r2SCAN meta-GGA gives Cl segregated at the fcc Rh Σ5 (310)[001] symmetric tilt GB (1.09 solute atoms/nm²) (remark: this method missed its lab check) a segregation energy at the most stable site, relative to the most stable site in bulk Rh (negative = bound) of -1.62 eV.